{"formula": "Pca2_1 ZrO2 (010) slab in vacuum (6 cation layers)", "case": "pristine surfaces, 2×1 in-plane supercell, bulk polarization along c", "xc": "r2SCAN+rVV10", "remark": "not checked against measurements", "average metal–oxygen bond distance for surface O bonded to 2 cations [Å]": 1.97, "mean net Bader charge of surface O coordinated to 2 metal atoms [e]": -1.22, "average metal–oxygen bond distance for surface O bonded to 3 cations [Å]": 2.13, "mean net Bader charge of surface O coordinated to 3 metal atoms [e]": -1.35, "average metal–oxygen bond distance for surface O bonded to 4 cations [Å]": 2.24, "mean net Bader charge of surface O coordinated to 4 metal atoms [e]": -1.38}
{"formula": "a free-standing (111) film of 4 cation layers cut from rhombohedral (R3) HfO2", "case": "indexed on a 5.1 × 5.1 × 5.1 Å cell, bare, faces named by its polarization as cut", "xc": "r2SCAN+rVV10", "remark": "not checked against measurements; the film left that phase as it relaxed, and what it became depends on the search", "average bond length of 2-fold coordinated O at the positive polar surface [Å]": 2.01, "⟨q_Bader⟩ of O_2c at the positive polar surface [e]": -1.29, "average bond length of 3-fold coordinated O at the positive polar surface [Å]": 2.15, "⟨q_Bader⟩ of O_3c at the positive polar surface [e]": -1.34, "average bond length of 4-fold coordinated O at the positive polar surface [Å]": 2.16, "⟨q_Bader⟩ of O_4c at the positive polar surface [e]": -1.34}
{"formula": "a free-standing (011) film of 8 cation layers cut from polar orthorhombic (Pca21) Hf0.5Zr0.5O2", "case": "polar axis c, Hf and Zr in alternate planes, at -3% biaxial strain, with 1 × (OH⁻ added on the positive face and H⁺ added on the negative face) per 35 Å² cell", "xc": "r2SCAN+rVV10", "remark": "not checked against measurements", "average bond length of 2-fold coordinated O at the positive polar surface [Å]": 1.97, "⟨q_Bader⟩ of O_2c at the positive polar surface [e]": -1.26, "average bond length of 3-fold coordinated O at the positive polar surface [Å]": 2.08, "⟨q_Bader⟩ of O_3c at the positive polar surface [e]": -1.29, "mean bond distance of OH with 1 neighboring cation at the surface with positive polarization charge [Å]": 1.94, "mean q_Bader of OH bound to 1 cation (P+ surface) [e]": -0.64}